AlGaP2 [P-4m2]; PBE+D3(BJ); effective mass of electrons 0.47 mₑ